Computed values

compound; symmetry; method; result
monoclinic NaCu₂F₆; C2/c, monoclinic; DFT-r2SCAN; computed least direct gap 0.29 eV
Ho3Tl5; Cmcm; DFT-PBE; energy of formation -0.27 eV/atom